Simulation summary

formula  case  theory  remark  stable charge q between the valence and conduction band edges of a-InGaZnO₄ [e]
defect complex V_O + 2 F near the heterointerface of an amorphous SiO₂ film on amorphous InGaZnO₄  0.3 Å into the amorphous SiO2 from interface 1  TASK  one site in one model; shallow levels aren't counted  0.00
an O vacancy with added Cl near the interface of amorphous Al2O3 on amorphous InGaZnO4  1.2 Å into the amorphous Al2O3 from interface 1  HSE06 hybrid DFT  one site in one model; shallow levels aren't counted; includes a wider rearrangement of the stack  1